DFT results

Crystal  Case  Theory  Remark  Result
hydroxylated (001) surface of monoclinic HfO2 with 7.6 bridging OH groups per nm²  N atom (in C11H24N3Zr; bonded to H, 2 C and Zr; donating an H bond to O) of reacted ZrCp(NMe2)3 (turned into C11H24N3Zr (with H from the slab, on Hf and O)), θ = 0.95 nm⁻²  PBEsol ΔSCF on r2SCAN+rVV10 geometries  its lab check passed, but had no case like this; other products may be lower  N 1s BE (vs. E_vac of the adsorbate-free surface, one-point calibration to experiment) 405.14 eV
β-Si3N4(0001) (6.0 NH2/nm², 6.0 NH/nm²)  surface N atom (bonded to 2 H and Si, and to Hf of the adsorbate; donating an H bond to N; 0.1 Å below the adsorbate-free surface's top heavy atom; one of 3 alike) beside the adsorbed product of the step Hf-N-H* + Si2Cl6 → Hf-N-Si(SiCl3)Cl2* + HCl (earlier: HfCl4 binds at N-H and loses Cl as HCl, then NH3 replaces the grafted group's Cl with NH2, releasing HCl (three times); SiCl3 = trichlorosilyl), θ = 0.67 nm⁻²  PBEsol ΔSCF on r2SCAN+rVV10 geometries  its lab check passed, but had no case like this; the product may have lower forms  N 1s BE (vs. E_vac of the adsorbate-free surface, one-point calibration to experiment) 402.41 eV; EB(N 1s) − EB(substrate N 1s) 1.86 eV